Calculated properties

Compound  Theory  Remark  Segregation energy from its most stable site in bulk Mo (negative if bound) [eV]
W diffusion along the Σ19 (116)[1-10] symmetric tilt grain boundary in bcc Mo  r2SCAN  this method missed its lab check  0.00